When monoclinic Cu2VO3(PO4) (space group Cc, monoclinic) (elements: P and V) is calculated with r2SCAN+U+rVV10, the energy of the cheapest swap of P and V is -0.13 eV.